Q: What does r2SCAN give for a neutral Rh monovacancy (VRh) in Mg$_{5}$MnRh$_{6}$ (Cmmm) (8n position, fractional coordinates 0, 0.16, 0.25, Rh-rich chemical potential)?
A: The E$_{f}$ is 1.34 eV.

Task: estimate the r2SCAN result for a neutral O monovacancy (VO) in LaBiO$_{4}$ (C2/c) (Wyckoff site 8f, x = 0.16, y = 0.29, z = 0.66, O-rich chemical potential).
Answer: E$_{f}$ 1.01 eV

Q: What does r2SCAN give for a neutral Cu vacancy in Hf3Co8Cu (R3m) (Cu-rich)?
A: The E$_{f}$ is 1.75 eV.

Q: What does r2SCAN give for a neutral Ca monovacancy (VCa) in NASICON-type CaZr$_{4}$(PO$_{4}$)$_{6}$ (Ca-rich regime)?
A: The E$_{f}$ is 10.76 eV.